Simulation summary

| compound | space group | system | theory | remark | result |
|---|---|---|---|---|---|
| SnWS2Se2 | - | tellurium replacing selenium (2-fold site) in a sheet, 25% Te | BEEF-vdW | - | average DOS within approximately ±0.4 eV of the Fermi level 0.412 states/eV per atom |
| Ni3Mn | I4/mmm | neutral manganese-on-nickel antisite (site 2 of 2), 32-atom cell | GGA-PBEsol | not the ground state; doubtful | average DOS within approximately ±0.4 eV of the Fermi level 1.469 states/eV per atom; spin polarisation of the electronic states near the Fermi level 19.76 %; net spin magnetic moment per cell 23.18 μ_B; maximum atom-resolved spin moment 2.744 μ_B |
| Ti3Co2Ga3 | P31m | - | r²SCAN | - | average DOS within approximately ±0.4 eV of the Fermi level 0.514 states/eV per atom |
| RhMg2 | Cmcm | neutral missing magnesium atom (12-fold site), 36-atom cell | HSE12 | - | average DOS within approximately ±0.4 eV of the Fermi level 0.221 states/eV per atom |
| Pd3SrSi | P4/nmm | - | OFR2 | - | average DOS within approximately ±0.4 eV of the Fermi level 0.401 states/eV per atom |
| AuRuTi2 | P4/mmm | hafnium replacing titanium, 1 in 16 | GGA-PBEsol | - | average DOS within approximately ±0.4 eV of the Fermi level 0.909 states/eV per atom |
| ZnPtIrZr | I-4m2 | niobium replacing zirconium, 1 in 8 | BEEF-vdW | - | average DOS within approximately ±0.4 eV of the Fermi level 0.351 states/eV per atom |
| BaSr3Pd | Pm-3m | - | r²SCAN | - | average DOS within approximately ±0.4 eV of the Fermi level 0.814 states/eV per atom |
| Ga3ZnLa | I4mm | neutral gallium-on-zinc antisite, 25-atom cell | HISS | - | average DOS within approximately ±0.4 eV of the Fermi level 0.206 states/eV per atom |
| 1T-TaS2 | P-3m1 | chromium replacing tantalum, 1 in 9 | GGA-PBEsol | - | average DOS within approximately ±0.4 eV of the Fermi level 0.432 states/eV per atom; spin polarisation of the electronic states near the Fermi level -3.53 %; net spin magnetic moment per cell 2.325 μ_B; maximum atom-resolved spin moment 2.757 μ_B |
| Sc2AsSe | P4/mmm | neutral arsenic-on-selenium antisite, 32-atom cell | LDA | - | average DOS within approximately ±0.4 eV of the Fermi level 0.381 states/eV per atom |
| Zn4Ba4N | I4/mmm | strontium replacing barium, 1 in 16 | HSE03 | - | average DOS within approximately ±0.4 eV of the Fermi level 0.652 states/eV per atom |
| WTaSSe3 | P-3m1 | antimony replacing selenium (site 2 of 3), 1 in 18 | optB88-vdW | - | average DOS within approximately ±0.4 eV of the Fermi level 0.372 states/eV per atom |
| Y2IrIn | P4/mmm | Cd substituting for In, 1 in 8 | r²SCAN+SOC | - | average DOS within approximately ±0.4 eV of the Fermi level 0.530 states/eV per atom |
| D022 Al3V | - | scandium replacing vanadium, 1 in 9 | r²SCAN | - | average DOS within approximately ±0.4 eV of the Fermi level 0.288 states/eV per atom |
| PdTiGe | P-62m | cadmium replacing germanium (next to 6 Pd and 3 Ti), 1 in 9 | LDA | doubtful: the average over energy may be far from the value at the Fermi level itself, and can even change the other way | average DOS within approximately ±0.4 eV of the Fermi level 0.709 states/eV per atom |